[hybrid DFT (HSE06)] Zn2PBr (space group P3m1), two-dimensional structure, 1L (remark: doubtful): ionization potential = 4.64 eV
[hybrid DFT (HSE06)] ordered Si0.5Ge0.25Sn0.25(11-20) surface (space group R3m), film thickness: 8.2 Å, termination: H: ionization potential = 4.99 eV
[DFT (PBEsol)] wurtzite BeO (space group P63mc), (10-10) surface, 4.7 Å film: ionization potential = 6.95 eV
[hybrid DFT (HSE06)] zincblende AlP(110) surface, 7.7 Å thick layer: ionization potential = 6.28 eV
[LAK] ordered Hf0.8Zr0.2Se2 (space group C2/m), two-dimensional structure, 2 monolayers: ionization potential = 5.94 eV
[hybrid DFT (HSE06)] GaAlAs2 (space group R3m), (11-20) surface, 4.0 Å film: ionization potential = 5.90 eV
[r2SCAN+rVV10] ordered Ga0.5Al0.5P0.75As0.25(010) surface (space group Cm), 7.9 Å thick layer: ionization potential = 5.74 eV
[DFT (PBEsol)] rubidium copper bromide (RbCuBr3) (space group Pbcn), (010) facet, 6.1 Å thick layer (remark: not the ground state): ionization potential = 4.91 eV